Computed values

## cubic CsRb₃NaI₃ in Pm3̄m, #221
r2SCAN+rVV10 results
enthalpy of formation: -1.20 eV atom⁻¹

## rhombohedral Ca₅La₂C in R3̄m, #166
PBE results
enthalpy of formation: -0.03 eV atom⁻¹

## tetragonal CsTaN₂ in I4̄2d, #122
r2SCAN+rVV10 results
enthalpy of formation: -1.17 eV atom⁻¹

## tetragonal Sr₂Fe₂O₅ in I4/mmm, #139
r2SCAN+rVV10 results
enthalpy of formation: -2.23 eV atom⁻¹
expt.: Sr2Fe2O5 (Ima2): formation enthalpy = -509.6 kcal/mol (298 K)

## monoclinic Mn₂(OH)F₃ in Pm, #6
r2SCAN+U+rVV10 results
enthalpy of formation: -2.43 eV atom⁻¹

## orthorhombic K₂Be₂MnTe₄ in I222, #23
r2SCAN results
enthalpy of formation: -0.77 eV atom⁻¹

## MnSc2O4 in Fd-3m
PBE results
enthalpy of formation: -2.89 eV atom⁻¹

## hexagonal PaRhZn in P6₃/mmc, #194
r2SCAN results
enthalpy of formation: -0.56 eV atom⁻¹

## trigonal SrTiF₆ in P3̄1c, #163
r2SCAN+U results
enthalpy of formation: -3.89 eV atom⁻¹

## cubic BiHgF₆ in Fm3̄m, #225
r2SCAN results
enthalpy of formation: -1.95 eV atom⁻¹

## orthorhombic CaGa₂O₄ in Pmmn, #59
r2SCAN+rVV10 results
enthalpy of formation: -2.50 eV atom⁻¹

## perovskite NaMnF₃
PBE results
enthalpy of formation: -2.50 eV atom⁻¹

## monoclinic Hf(AsO₄)Cl in C2/c, #15
r2SCAN results
enthalpy of formation: -2.26 eV atom⁻¹

## paramontroseite VO₂
r2SCAN results
enthalpy of formation: -2.57 eV atom⁻¹
expt.: VO2 (alpha, monoclinic, P21/c): formation enthalpy = -717.6 kJ/mol (298 K)

## orthorhombic LiEuTe in Pnma, #62
PBE results
enthalpy of formation: -1.04 eV atom⁻¹

## triclinic Tl₄SnSe₂S₂ in P1̄, #2
r2SCAN results
enthalpy of formation: -0.50 eV atom⁻¹

## monoclinic ThZr₂O₆ in C2/c, #15
r2SCAN results
enthalpy of formation: -3.84 eV atom⁻¹

## monoclinic InTeI in P2₁/c, #14
PBE results
enthalpy of formation: -0.44 eV atom⁻¹

## monoclinic Ba₂SrI₅Br in Pm, #6
r2SCAN+rVV10 results
enthalpy of formation: -2.12 eV atom⁻¹

## orthorhombic SrAlF₅ in Cmcm, #63
r2SCAN results
enthalpy of formation: -4.01 eV atom⁻¹

## tetragonal EuGd₂Se₄ in I4̄2d, #122
PBE results
enthalpy of formation: -1.95 eV atom⁻¹

## Cs2ThMo3O12 in R3
r2SCAN results
enthalpy of formation: -2.49 eV atom⁻¹

## Fe2Ni2H in P4/mmm
PBE results
enthalpy of formation: -0.01 eV atom⁻¹

## cubic CsPb₆ in Fm3̄, #202
r2SCAN results
enthalpy of formation: -0.11 eV atom⁻¹